First-principles data

r²SCAN+rVV10 predicts that Sr(HS<sub>2</sub>)(SH) (space group P2<sub>1</sub>, #4) has a crystallographic density D<sub>x</sub> of 2.83 g/cc, an energy relative to competing phases of 76 meV/atom and an atomization energy per atom of 3.49 eV per atom.